Computed values

At the LDA level, ordered Sn₀.₅Ge₀.₅O₂ (P2₁/c, monoclinic) (remark: doubtful: it includes the strain energy of another functional's geometry) shows a formation energy per atom of -1.95 eV/atom.
At the HSE06@PBE level, a sheet of Sn3GeS4Se4 shows a calculated band gap of 1.22 eV.
According to LAK, Hf2Zr2TiWN6 (C2) (remark: doubtful: it includes the strain energy of another functional's geometry) has an energy of mixing ΔE_mix (reference states: HfZrTiN₃ and HfZrWN₃, both in space group Imm2) of -7.096 meV atom⁻¹.
At the PBE0@PBE level, the (11-20) surface of NaBiTe2 (R3m) (5.2 Å film) shows a calculated band gap of 2.22 eV.
At the RPBE level, HfSi₈TaTiV (Cm, monoclinic) shows a mean density of states in a window of roughly ±0.4 eV centred on EF of 0.448 states/eV per atom.
According to GGA-PBE, neutral interstitial Al in AlAs₂In₂P (P3m1, trigonal) (calculated in a cell of 24 atoms) has a largest displacement of a host atom of 0.119 Å.
According to GGA-PBEsol, a neutral vacancy on the Se sublattice (site 2 of 3) in ordered MgSe₀.₇₅Te₀.₂₅ (P3m1, trigonal) (calculated in a cell of 32 atoms) has an average outward breathing displacement of the defect's nearest neighbours of -0.233 Å and a largest displacement of a host atom of 0.515 Å.
At the BLYP+D3 level, ordered Ge₀.₅Si₀.₅C(112̄0) (R3m, rhombohedral) (9.5 Å film with H-terminated surfaces) shows an ionisation energy of 4.55 eV.